| Crystal | System | Theory | Remark | Result |
|---|---|---|---|---|
| an O vacancy with added 2 F near the interface of amorphous Al2O3 on amorphous InGaZnO4 | 6.4 Å into the amorphous InGaZnO4 from interface 1 | HISS | one site in one model; the defect moves or rebonds away from this site; a lower structure may be missing; not checked against measurements | binding energy (positive if bound) relative to 2 free F atoms (Fermi level at the VBM of amorphous InGaZnO4) 2.09 eV; binding energy (positive if bound) relative to 2 free F atoms (Fermi level at mid-gap of amorphous InGaZnO4) 5.64 eV |
| an O vacancy with added 2 F near the interface of amorphous SiO2 on amorphous InGaZnO4 (model 2) | 1.7 Å into the amorphous SiO2 from interface 1 | HSE | one site in one model; includes a wider rearrangement of the stack; not checked against measurements | binding energy (positive if bound) relative to 2 free F atoms (Fermi level at the VBM of amorphous InGaZnO4) 7.08 eV; binding energy (positive if bound) relative to 2 free F atoms (Fermi level at mid-gap of amorphous InGaZnO4) 9.70 eV |
| complex of one oxygen vacancy and 2 additional fluorine atoms near the boundary between an amorphous Al2O3 film and bixbyite-phase In2O3(001) | in the amorphous Al2O3, 1.9 Å away from interface 1 | HISS | one site in one model; includes a wider rearrangement of the stack; a lower structure may be missing; not checked against measurements | binding energy (positive if bound) relative to 2 free F atoms (Fermi level at the VBM of bixbyite In2O3) 2.00 eV; binding energy (positive if bound) relative to 2 free F atoms (Fermi level at mid-gap of bixbyite In2O3) 5.55 eV; binding energy (positive if bound) relative to 2 free F atoms (Fermi level at the CBM of bixbyite In2O3) 9.10 eV |